First-principles data

When ZnCu7 (Fm-3m) is calculated with DFT-r2SCAN, the free-carrier plasma energy without interband screening is 8.43 eV, the lowest bulk plasmon energy is 10.35 eV, the −Re(ε)/Im(ε) at a wavelength of 633 nm is 2.0, the total solar absorptance of an opaque surface is 18 %, the T_vis of a 10 nm film is 43 % and the absorptive part ε_2 of the interband dielectric function averaged from 800 to 2500 nm is 11.
We ran DFT-r2SCAN on Ba2PtSn3 (Pmm2) and found that its optical dielectric constant (real part, 633 nm) is 1.4 and its imaginary part of the dielectric function at 633 nm is 13.
When MnTlFrCl4 (P21/m) is calculated with r²SCAN with spin–orbit coupling, the magnetic anisotropy energy density is 0.014 MJ/m³ and the anisotropy energy E_ani is 0.019 meV per magnetic atom.
When LaAgSe2O8 (P-3m1) is calculated with DFT-r2SCAN, the conduction-band effective mass is 0.56 m_0.
When C20H20N2O6 (P-1) is calculated with r²SCAN+rVV10, the hole effective mass along the a axis is 2.0 m_0 and the effective hole mass along a direction 3 degrees from the crystallographic b axis is 23 m_0.
When NiMg2Br6 (C2/m) is calculated with r²SCAN+U+rVV10, the conduction-band effective mass is 5.40 m_0.
We ran DFT-HSE06 on CaSb2H2F14 (P21/c) and found that its calculated band gap E_g is 7.53 eV.
We ran r²SCAN+U on Cr2YLuO8 (F222) and found that its average volume per atom is 12.9 A^3/atom.
We ran DFT-HSE06 on TmRb2Te3O12 (R-3m) (remark: 4f moments left out) and found that its size of the largest magnetic moment inside any oxygen atomic sphere is 0.10 μ_B.
When K5Pb2S5 (C2/m) is calculated with r²SCAN+rVV10, the Pb 6s projected DOS at the Fermi level (states/eV per Pb atom) is 0.26, the Pb 6p projected DOS at the Fermi level (states/eV per Pb atom) is 0.019 and the S 3p projected DOS at the Fermi level (states/eV per S atom) is 0.33.
When PtRh2La (R-3m) is calculated with DFT-r2SCAN, the La 5d projected DOS at the Fermi level (states/eV per La atom) is 0.19, the La 4f projected DOS at the Fermi level (states/eV per La atom) is 0.039, the Rh 4d projected DOS at the Fermi level (states/eV per Rh atom) is 0.60 and the Pt 5d projected DOS at the Fermi level (states/eV per Pt atom) is 0.29.
When RbTlC2O6 (C2/c) is calculated with DFT-r2SCAN, the V_zz at the Rb nucleus is 5.12 ×10²¹ V/m², the quadrupole asymmetry parameter for rubidium is 0.05, the magnitude of C_Q(Rb) is 16.5 MHz, the max. NQR freq. (Rb) is 8.27 MHz, the V_zz at the Tl nucleus is -8.27 ×10²¹ V/m² and the quadrupole asymmetry parameter for thallium is 0.69.